Simulation summary

Formula	Space group	Case	Theory	Result
MgHgPbSnTe4	#10	-	DFT (r2SCAN)	atomic volume 30.6 Å³/atom
La2Au6Al	#164	-0.8% [0001] uniaxial strain	DFT (r2SCAN)	mean transverse strain ε_trans 0.364 %